Formula & Case & Method & Remark & ω$_{harm}$ [cm^-1] \\
\hline
amorphous SiO2 with 4.1 OH per nm² & gain peak (mostly the O-H stretch of hydrogen-bonded OH bonded to Si; the lower in wavenumber of 2 such) in the infrared difference spectrum (after less before, reacting groups only, field normal to the surface, 20 cm-1 line width) of the step O-H* + SiMe3(OMe) → O-SiMe2(OMe)* + CH4, 1.5 nm² cell & r2SCAN+rVV10 & such values missed their lab check in r2SCAN+rVV10; one small patch, and a learned potential made the glass; the product may have lower forms & 3189 \\